First-principles data

| compound | symmetry | method | remark | CBM effective mass [m_0] |
|---|---|---|---|---|
| BiSbSeTe₂ | No. 160 | GLLB-SC | doubtful: the gap is so narrow that the bands may be inverted | 0.15 |
| Li₄SeSO₈ | No. 2 | r2SCAN+rVV10 | - | 1.00 |
| RbKSn₂O₃ | No. 166 | DFT (PBEsol) | - | 0.31 |
| Ge₂Bi₃SbTe₈ | No. 6 | r2SCAN+rVV10 | - | 0.11 |